DFT results

| Compound | Space group | Case | Theory | Remark | Result |
|---|---|---|---|---|---|
| reaction Rh(MeCp)* + O* → Rh* + cyclo[C(CH3)(O)CHCHCHCH]* on Rh(100) | - | - | harmonic transition-state theory on RPBE//rev-vdW-DF2 | the saddle is only one stage's, and another may be higher; DFT didn't follow the whole path | log10 of the backward rate constant in site⁻¹ s⁻¹ at 300 °C and unit coverages 3.8 |
| orthorhombic HfO<sub>2</sub> | Pca2<sub>1</sub> | defect pair of an interstitial H atom and a N atom occupying an O lattice site (H<sub>i</sub>–N<sub>O</sub>), charge +1, spin 1/2, on the O site with 3 Hf at a mean 2.10 Å, about C1 symmetry, nucleus: Hf with 6 O at 2.05 to 2.20 Å, 1 N at 2.13 Å and 1 H at 2.56 Å, 2.13 Å from the atom with the most spin | HSE06 | this charge is never the stable one; the electron may be partly the host's own; the isotropic part lacks core polarization | A<sub>iso</sub>(¹⁷⁷Hf) -17.5 MHz; ¹⁷⁷Hf anisotropic hyperfine parameter b (A∥ = a + 2b) 1.52 MHz |
| theta-Al<sub>2</sub>O<sub>3</sub> | - | interstitial Hf atom (Hf<sub>i</sub>), in the lowest-lying minimum on its diffusion path | HSE06 | depends on the cell's size; a rival form or path lies close; not checked against measurements | lowest principal value of the force dipole tensor at defect charge q = +2, Fermi level at the top of the valence band (positive when it dilates the crystal) 25.7 eV; middle eigenvalue of the elastic dipole tensor, charge state +2, E<sub>F</sub> at the valence band maximum (positive for lattice expansion) 34.6 eV; largest eigenvalue of the defect force-dipole tensor at charge +2, with the Fermi level at the valence band edge (positive when the defect expands the lattice) 47.4 eV |
| bare Cu(111) | - | one impact of a neutral 50 eV Ar atom, incident at 30° from the normal, on a line that passes 0.53 Å from Cu at the top and 1.92 Å from Cu at the top, slab at 0 K, at the moment of the greatest force on the projectile | RPBE on r2SCAN geometries | not checked against measurements; one trajectory, not a mean | system potential energy measured from that of the unperturbed target and the free projectile 29.64 eV |